First-principles data

[r²SCAN+rVV10] hcp scandium (space group P63/mmc, No. 194): change in equilibrium volume relative to rev-vdW-DF2 = 3.1 %
[optB88-vdW] D022 titanium trialuminide: change in equilibrium volume relative to rev-vdW-DF2 = 0.6 %
[optB88-vdW] fluorite-type cobalt disilicide: change in equilibrium volume relative to rev-vdW-DF2 = 1.1 %